Computed values

Ti5CrSe6 in P-31m by PBEsol+SOC (remark: doubtful: the cell and its end members may not have kept one structure) -> mixing enthalpy with respect to P63/mmc TiSe and P63/mmc CrSe 30.34 meV atom⁻¹